First-principles data

r²SCAN predicts that O$_{12}$S$_{3}$Y$_{2}$ (R$\bar{3}$c) has a depth of the self-trapped hole's level of 2.69 eV and a hole self-trapping energy of 1.061 eV.

r²SCAN predicts that the (213) B$_{2}$CLaPd$_{2}$ surface (I4/mmm) has a work function of 3.35 eV.

r²SCAN gives Fe$_{8}$Co$_{2}$Ga intermetallic (C2/m) a largest atomic moment of 2.87 μB, a magnetisation of 2.21 T, a size of the spin polarisation at Fermi level of 37 % and a lead of parallel spins over the best other order of 119 meV per magnetic atom.

r2SCAN+rVV10 predicts that SrPd$_{2}$In intermetallic (Pna2$_{1}$) has a volume of 22.0 Å³/atom.

r²SCAN gives CaO$_{3}$Se (P2$_{1}$/c) a density of 3.91 g/cm³, an energy above competing phases of -84 meV/atom and a cohesive energy of 4.66 eV/atom.

r2SCAN+rVV10 predicts that Na8Si7O18 (R-3m) has a volume of 11.1 Å³/atom.

r²SCAN predicts that Ba$_{2}$Cu$_{2}$Nd$_{2}$O$_{11}$Ti$_{2}$ (P4/mmm) has a density of 6.61 g/cm³ and an energy above competing phases of -6 meV/atom.

r²SCAN predicts that Ca5Pb3 (P63/mcm) has a formation energy of -0.68 eV/atom.